formula, space group, case, theory, result
NbTi₉, #187, +3% strain applied along the [0001] axis, r2SCAN meta-GGA, "electronic DOS in a window of about ±0.2 eV centered on the Fermi energy 1.091 states/eV per atom; energy relative to the unstrained structure 6.751 meV per atom; uniaxial stress (+ tensile, − compressive) 4.541 GPa"
WTaCO, #156, -, PET-OMAD-S (machine-learned potential), V/N 12.5 A^3/atom